At the PBEsol level, (Ga, V)-codoped t-ZrO2 (P42/nmc) with dopants on 9.38% and 9.38% of cation sites, respectively (zero pressure, one Zr26Ga3V3O64 SQS) (remark: not checked against measurements; the tetragonal cell is distorted, and is tetragonal only on average) shows a shortest edge of the pseudocubic cell of 5.033 Å, a middle edge of the pseudocubic cell of 5.048 Å and a longest edge of the pseudocubic cell of 5.257 Å.

According to PBEsol, antipolar orthorhombic (Pbca) HfO2 with Sc on 6.25% of the cation sites and compensating vacancies on 1.56% of the O sites (clamped to the polar phase's (111) plane at -1% biaxial strain, in its own lowest orientation, one quasi-random Hf30Sc2O63 cell) (remark: not checked against measurements) has a shortest edge of the pseudocubic cell of 4.982 Å, a middle edge of the pseudocubic cell of 5.037 Å and a longest edge of the pseudocubic cell of 5.203 Å.